First-principles data

* ordered CdTe0.75Se0.25 in P-43m, on the lattice of Hg4Te3Se: DFT-PBEsol theoretical lowest direct band-gap energy E_dir 0.467 eV
* V2SrBaO6 in P-6m2, spins alternating (0001) planes: DFT-PBEsol maximum atom-resolved spin moment 0.000 Bohr magnetons
* ZnPbSeTe in P3m1: SevenNet-l3i5 (machine-learned potential) cell volume per atom 33.2 Å³/atom
* AlInNSb in Pm, -0.8% biaxial strain in the (001) plane: PBE+D3(BJ) lattice parameter a 5.649 angstrom, unit-cell parameter b 3.182 angstrom, c 8.886 angstrom, crystal density 5.774 g/cc, mean nearest-neighbour (NN) spacing 2.193 angstrom, distance from nitrogen to the closest atom in its first coordination shell 1.866 angstrom